Computed values

When [Cu(OH)4]²⁻ in aqueous solution (square planar, doublet) is calculated with ωB97M-V/SMD//B3LYP-D4 with no outer waters, the Cu–OH Wiberg bond index is 0.25. We ran PBEsol on h-BN-like GaN with 8.33% Yb substitution on the cation sublattice, layers constrained to be planar (no applied stress, one SQS realization with cell contents Ga44Yb4N48) (remark: not checked against measurements) and found that its energy referenced to the wurtzite polymorph is 393.1 meV per formula unit. When Al–CH3 bond cleavage in adsorbed Al(CH3) to give adsorbed fragments on Rh(211) is calculated with rev-vdW-DF2 (remark: this method puts whole depositions too far uphill), the energy change of the surface reaction, each species adsorbed on its own is -0.11 eV. We ran r2SCAN on La on Hf's site next to a vacancy of O in monoclinic HfO2 (space group P21/c) (on the O site with 3 Hf neighbours at a mean 2.08 Å, net spin 0 μB at charge -1 and 1 μB at charge -2) (remark: one charge would lose its carrier to a band; this method missed its lab check) and found that its ε(-1/-2) − Ev is 4.64 eV and its Ec − ε(-1/-2) is -0.05 eV. When Ag on Ti's site in amorphous Ti42C17N41 (mean over sites) is calculated with RPBE on r²SCAN geometries (remark: not checked against measurements; a learned potential made the glass; some hops differ from the host atom's; only 2 sites gave a value; sites were chosen for an easy hop of the host's atom), the vacancy binding energy, Eb, with a neighbouring Ti vacancy (positive if attractive) is 0.83 eV. When an O atom (bonded to 2 In and 1 Ga; to 2 In and 2 Ga without the defect; 3.50 Å from the defect) at an O vacancy (charge +2; the missing O was bonded to 3 In; nearest metals In at 2.2 Å, In at 2.2 Å, In at 2.7 Å, In at 3.4 Å and In at 3.6 Å) in amorphous In-Ga-Zn oxide (In:Ga:Zn = 3:1:1) is calculated with r2SCAN (remark: such values missed their lab check; a learned potential made the glass; includes a lasting rearrangement of the glass), the ¹⁷O quadrupole coupling constant (C_Q) is 4.75 MHz and the EFG asymmetry parameter η is 0.59. We ran scalar-relativistic r²SCAN on a single gas-phase pair of neutral Fe and Te atoms (different orbitals for different spins, lowest state found) and found that its 2M_S at R = 0.3 Å is 0.00, its 2M_S at R = 0.35 Å is 4, its 2M_S at R = 0.4 Å is 0.00, its 2M_S at R = 0.45 Å is 2, its 2M_S at R = 0.5 Å is 2 and its 2M_S at R = 0.6 Å is 2. We ran r2SCAN on shear displacement by [010] across the (001) plane in orthorhombic PdGe (space group Pnma) (interplanar spacing at the slip plane 0.98 Å, lattice parameters b < a < c) and found that its slip vector magnitude is 3.563 angstrom. When one potassium atom on free-standing monolayer 1H-WSe2 with a vacancy of one tungsten and all its six selenium neighbours is calculated with rev-vdW-DF2 on r²SCAN+rVV10 geometries (remark: the same calculation in r2SCAN+rVV10 missed its lab check; the empty opening is metastable), the binding energy at the global-minimum site with respect to the free atom, positive if bound is 3.25 eV, the transition-state energy for penetration relative to the free atom is -2.50 eV, the lowest-energy-site energy with respect to an adatom on the pristine monolayer is -2.35 eV and the transition-state energy of through-layer migration, adatom on the pristine layer as reference is -1.60 eV. When Sn in place of one Si atom 5.1 Å below the Si-terminated PtSi(011) surface (axes b < a < c) is calculated with r²SCAN+rVV10 on rescaled rev-vdW-DF2 geometries (remark: the same calculation in rev-vdW-DF2 missed its lab check on pure metals), the substitution energy referenced to solid α-Sn and solid Si is 0.94 eV. We ran r²SCAN+rVV10 on cluster of 4 Sb atoms on Si(111) terminated by a single H on each top Si atom (lowest-energy 2D structure, lying flat) (remark: the flat form isn't level) and found that its smallest Sb-Sb separation within the cluster is 2.77 angstrom, its shortest distance to a surface H atom is 3.07 angstrom, its net Bader charge of the cluster is 0.07 e, its cluster net spin magnetic moment from Hirshfeld analysis is 0.0 μ_B and its E_adh, frozen free-cluster reference (positive = bound) is 0.43 eV. When an O atom (bonded to 2 Ga and 1 Zn; 3.53 Å from the defect) at interstitial H (charge -1; as a hydroxyl; nearest metals Zn at 2.4 Å, In at 2.7 Å, In at 2.8 Å, Ga at 2.8 Å and Ga at 3.0 Å) in amorphous In-Ga-Zn-O (In:Ga:Zn = 1:3:2) is calculated with r2SCAN (remark: such values missed their lab check; a learned potential made the glass; it may ionize in a larger cell; metals trap two of the electrons, and in HSE06 such forms are almost never as stable as charge +1; the sign means little, as η is near 1), the ¹⁷O quadrupole coupling constant (C_Q) is 4.26 MHz and the EFG asymmetry parameter η is 0.90. When gaseous InMe2(OH) (name: hydroxodimethylindium) is calculated with PBE0-D3(BJ)//ωB97X-D3(BJ) (remark: not checked against measurements), the vertical IE is 9.38 eV, the adiabatic IP is 8.52 eV, the AEA is 0.42 eV and the vertical detachment energy (VDE) of the anion is 1.21 eV. When Lu6Ni2Ga (space group Immm) (r2SCAN structure, axes a < b < c) is calculated with r2SCAN, the ballistic conductance per unit area across the (111) plane is 0.231 ×10¹⁵ S/m². When Th at the coincidence interface of Ir(111) with β-Si3N4(0001) (most stable site, one solute atom per 1.60 nm², matched at 25:3 surface cells, rotated by 30°, Si3N4 strained by 3.2% and 3.2%) is calculated with r2SCAN (remark: an idealized interface, with no sites tried inside the Si3N4), the r_min(Th–N) measured from the solute is 2.34 angstrom, the r_min(Th–Ir) measured from the solute is 2.98 angstrom, the r_min(Th–Si) measured from the solute is 2.99 angstrom, the Bader charge of solute Th is 2.30 e and the V_Voronoi of the Th solute is 18.2 Å^3. We ran HSE06 on B2 AuCd (space group Pm-3m) (r2SCAN structure) (remark: the lattice has imaginary phonons at 295 K in one or more functionals) and found that its Fermi velocity averaged over the Fermi surface is 17.6 ×10⁵ m/s.